Simulation summary

At the r²SCAN+rVV10//rev-vdW-DF2 level, the dissociation of adsorbed SiClF into adsorbed SiF and Cl on Mo/Si-terminated tetragonal MoSi2(110) (remark: not checked against measurements) shows an energy change of the surface reaction, each species adsorbed on its own of -0.13 eV.
According to rev-vdW-DF2//r²SCAN+rVV10, the ligand transfer F* + SiCl4 → Cl* + SiFCl3, which hands Cl to a top In atom (originally bonded to 6 F; already with 1 Cl in place of as many F) on InF3 (01-12) (1.17 nm² surface cell) (remark: not checked against measurements; other bonds change too) has a reaction energy from the separated reactants to the adsorbed products, before desorption of -0.76 eV.